tetragonal BLiSe2 in I-42d, temperature: 300, grain: 20; Boltzmann equation in r²SCAN+rVV10; isotropic average of the lattice thermal conductivity tensor at room temperature (Boltzmann transport, r2SCAN meta-GGA) 10.50 W m⁻¹ K⁻¹; r2SCAN BTE phonon thermal conductivity κph in the direction of poorest heat conduction at room temperature 10.09 W m⁻¹ K⁻¹; max-to-min anisotropy ratio of the phonon thermal conductivity at room temperature from r²SCAN BTE calculations 1.12; average phonon linewidth-to-frequency ratio at room temperature from the Boltzmann transport equation with r2SCAN 1.30 %; coherence fraction κC/(κP + κC) at room temperature from r2SCAN BTE calculations 2.00 %; direction-averaged lattice thermal conductivity κL for 20 nm grains at room temperature from dispersion-corrected r2SCAN 3.3 W m⁻¹ K⁻¹
rhombohedral LaLi6Sb3 in R-3m, temperature: 300; Boltzmann equation in r²SCAN; isotropic average of the lattice thermal conductivity tensor at room temperature (Boltzmann transport, r2SCAN meta-GGA) 1.95 W m⁻¹ K⁻¹; r2SCAN BTE phonon thermal conductivity κph in the direction of poorest heat conduction at room temperature 1.56 W m⁻¹ K⁻¹; max-to-min anisotropy ratio of the phonon thermal conductivity at room temperature from r²SCAN BTE calculations 1.38; average phonon linewidth-to-frequency ratio at room temperature from the Boltzmann transport equation with r2SCAN 4.30 %; coherence fraction κC/(κP + κC) at room temperature from r2SCAN BTE calculations 12.00 %